{"compound": "palladium gold gallium phosphide (Pd4AuGaP)", "space_group": "No. 123", "method": "DFT (PBEsol)", "incompressibility [GPa]": 183}
{"compound": "D022 TaNi3", "method": "r2SCAN meta-GGA", "density of electronic states g(E) within roughly 0.2 eV on either side of the Fermi level [states/eV per atom]": 0.364, "average vF [10⁵ m/s]": 4.521, "directionally averaged bare plasma frequency [eV]": 4.361, "basal-plane Drude plasma energy ħω_p [eV]": 4.506, "intraband plasma frequency ωp (E ∥ c) [eV]": 4.056, "direction-averaged ρλ [10⁻¹⁶ Ω m²]": 13.24}
{"compound": "SnGeSi6", "space_group": "No. 111", "system": "(001) in-plane biaxial strain of +1.2%", "method": "HSE06 hybrid DFT", "calculated electronic band gap [eV]": 0.77}
{"compound": "LaAu4", "space_group": "I4/mmm", "method": "r²SCAN+SOC", "density of electronic states g(E) within roughly 0.4 eV on either side of the Fermi level [states/eV per atom]": 0.369}
{"compound": "Hf2CuIn intermetallic", "space_group": "No. 123", "method": "HSE06 hybrid DFT", "incompressibility [GPa]": 115}
{"compound": "lithium mercury bromide (Li2HgBr4)", "space_group": "No. 121", "system": "at a pressure of 0.5 GPa", "method": "DFT-LDA", "calculated electronic band gap [eV]": 2.24}
{"compound": "Ni2CuIn intermetallic", "space_group": "No. 123", "method": "DFT (PBEsol)", "resistivity ρ at 300 K [μΩ cm]": 7.5}
{"compound": "lanthanum nickel germanide (LaNi4Ge)", "space_group": "No. 65", "method": "HSE06 hybrid DFT", "θD^el [K]": 329.9}
{"compound": "L12 TaRh3", "method": "sX-LDA", "density of electronic states g(E) within roughly 0.2 eV on either side of the Fermi level [states/eV per atom]": 0.372, "average vF [10⁵ m/s]": 7.466}
{"compound": "ZrNiCuAl", "space_group": "P-6m2", "method": "PET-OMat-S (machine-learned potential)", "incompressibility [GPa]": 128}
{"compound": "Ni2SnSb", "space_group": "R-3m", "system": "on the lattice of Au2SnSb", "method": "MACE-MPA-0 (machine-learned potential)", "lowest Γ-point phonon frequency excluding acoustic modes (imaginary reported as negative) [cm⁻¹]": -90.74}
{"compound": "scheelite SrWO4", "space_group": "No. 88", "system": "+0.8% uniaxial strain parallel to [110]", "method": "DFT (PBEsol)", "lowest Γ-point phonon frequency excluding acoustic modes (imaginary reported as negative) [cm⁻¹]": 69.66, "⟨ε∞⟩": 3.619, "direction-averaged n(0)": 1.902, "observed": "unstrained SrWO4 (scheelite, I41/a): refractive index 1.8947 (single crystal, at 589.3 nm, in the basal plane, minimum deviation prism)"}